NpRu2Ge2 (I4/mmm, no. 139) | LDA | density of states within about 0.2 eV of the Fermi level 2.425 states/eV per atom | spin polarisation near the Fermi level 79.24 % | largest spin moment on one atom 3.459 μB
Ti5Ta (P-62m, no. 189), -1.2% axial strain in the [0001] direction | HSE12s | density of states within about 0.2 eV of the Fermi level 0.957 states/eV per atom | energy relative to the unstrained cell 1.702 meV/atom | uniaxial stress, positive in tension -2.788 GPa
CoPt2Ni5 (I4/mmm, no. 139) | OFR2 | density of states within about 0.2 eV of the Fermi level 1.135 states/eV per atom | spin polarisation near the Fermi level -65.31 % | largest spin moment on one atom 1.951 μB
Zr3O (P6322), +1.5% biaxial strain in the (11-20) plane | GGA-PBEsol | density of states within about 0.2 eV of the Fermi level 0.734 states/eV per atom | energy relative to the unstrained cell 4.816 meV/atom | mean in-plane stress, positive in tension 2.959 GPa
Li4Zn3 (P6/mmm, no. 191) | WC | density of states within about 0.2 eV of the Fermi level 0.317 states/eV per atom | shear modulus (Hill average) 22.29 GPa | Young's modulus (Hill average) 57.52 GPa | energy relative to the I4/mmm structure -53.57 meV/atom | Poisson's ratio (Hill average) 0.290
ordered Hf0.5Ti0.5SSe (P-3m1, no. 164), (0001) in-plane biaxial strain of -0.5% | rev-vdW-DF2 | density of states within about 0.2 eV of the Fermi level 0.254 states/eV per atom | energy relative to the unstrained cell 0.553 meV/atom | mean in-plane stress, positive in tension -0.671 GPa
TiNbCu8 (P4/m) | HSE | density of states within about 0.2 eV of the Fermi level 0.455 states/eV per atom
Cr4Mg (I4/m) | LAK | density of states within about 0.2 eV of the Fermi level 0.764 states/eV per atom
Rh2CoNiAl4 (P4/mmm, no. 123) | WC | density of states within about 0.2 eV of the Fermi level 0.412 states/eV per atom
Y3PdZn2Al3 (P-62m, no. 189) | MS-B86bl | density of states within about 0.2 eV of the Fermi level 0.684 states/eV per atom
ScNiTiSi2 (C2/m) | vdW-DF2 | density of states within about 0.2 eV of the Fermi level 0.557 states/eV per atom
VCo7 (P-6m2, no. 187) | r²SCAN (remark: doubtful) | density of states within about 0.2 eV of the Fermi level 0.791 states/eV per atom | spin polarisation near the Fermi level -62.42 % | shear modulus (Hill average) 94.35 GPa | Young's modulus (Hill average) 246.6 GPa | elastic constant C11 342.8 GPa | elastic constant C12 188.3 GPa
La4MnPdN4 (Cmmm, no. 65) | GGA-PBEsol | density of states within about 0.2 eV of the Fermi level 0.265 states/eV per atom | spin polarisation near the Fermi level -32.63 %
Gd2NBi (P4/nmm, no. 129) | GGA-PBEsol | density of states within about 0.2 eV of the Fermi level 0.102 states/eV per atom | spin polarisation near the Fermi level 60.20 % | shear modulus (Hill average) 33.24 GPa | Young's modulus (Hill average) 86.46 GPa | elastic constant C11 126.5 GPa | elastic constant C12 90.87 GPa
anti-CdI2-type dititanium monoxide | revTPSS | density of states within about 0.2 eV of the Fermi level 0.349 states/eV per atom | mean Fermi velocity 3.988 10⁵ m/s
Co3Si (Fm-3m, no. 225) | TASK | density of states within about 0.2 eV of the Fermi level 0.777 states/eV per atom | mean Fermi velocity 3.309 10⁵ m/s | spin polarisation near the Fermi level -64.55 % | largest spin moment on one atom 1.914 μB
La5As4Bi (I4/mmm, no. 139) | SCAN+rVV10 | density of states within about 0.2 eV of the Fermi level 0.061 states/eV per atom
In2WBr6 (Fm-3m, no. 225) | r²SCAN | density of states within about 0.2 eV of the Fermi level 1.098 states/eV per atom
Zn2InSb2 (I4/mmm), -2.4% biaxial strain in the (110) plane | r²SCAN+SOC | density of states within about 0.2 eV of the Fermi level 0.339 states/eV per atom | energy relative to the unstrained cell 1.923 meV/atom | mean in-plane stress, positive in tension -0.650 GPa
Cu2ZnO3 (P-3m1, no. 164) | PBEsol+D3 | density of states within about 0.2 eV of the Fermi level 0.692 states/eV per atom
Sr2IrPtSi2 (P-4m2, no. 115) | HSE | density of states within about 0.2 eV of the Fermi level 0.255 states/eV per atom
Lu2ZnNi2 (Immm, no. 71) | optPBE-vdW | density of states within about 0.2 eV of the Fermi level 0.634 states/eV per atom
MnIrCoPb (F-43m, no. 216), with the lattice vectors of MnIrCoGe | optB88-vdW | density of states within about 0.2 eV of the Fermi level 0.297 states/eV per atom | mean Fermi velocity 5.684 10⁵ m/s | spin polarisation near the Fermi level 55.20 % | largest spin moment on one atom 3.293 μB
Cu3Au-type PdCu3 | OFR2 | density of states within about 0.2 eV of the Fermi level 0.385 states/eV per atom | mean Fermi velocity 6.920 10⁵ m/s